Q: What does r2SCAN on HSE06 geometries give for aluminum-site ruthenium (Ru_{Al}) in α-alumina [R-3c] (charge +1, spin 1, about C1 symmetry, nucleus: Al with 6 O at 1.83 to 2.00 Å, 2.85 Å from the atom with the most spin) (remark: the isotropic part lacks core polarization)?
A: The ²⁷Al Fermi contact coupling A_iso is 4.95 MHz and the ²⁷Al anisotropic hyperfine constant b (A∥ = a + 2b) is 0.92 MHz.

Q: What does r2SCAN on HSE06 geometries give for aluminum-site mercury (Hg_{Al}) in aluminum nitride (charge 0, spin 1/2, about C3v symmetry, nucleus: Al with 4 N at 1.89 to 1.90 Å, 2.78 Å from the atom with the most spin) (remark: the isotropic part lacks core polarization)?
A: The ²⁷Al Fermi contact coupling A_iso is 3.32 MHz and the ²⁷Al anisotropic hyperfine constant b (A∥ = a + 2b) is 0.31 MHz.